First-principles data

We ran r²SCAN+U on the (010) face of YMnAlO₅ in Pbam (terminated by a half-occupied layer of Y, with a half-occupied layer of O, a half-occupied layer of O, a half-occupied layer of Y and Al beneath) and found that its Mn magnetic moment (topmost sites, within atomic spheres) is 2.50 μB.
When the (010) surface of Ag2VO(P2O7) in P21/c (ending in O over Ag) is calculated with r²SCAN+U, the V magnetic moment (topmost sites, within atomic spheres) is 0.76 μB.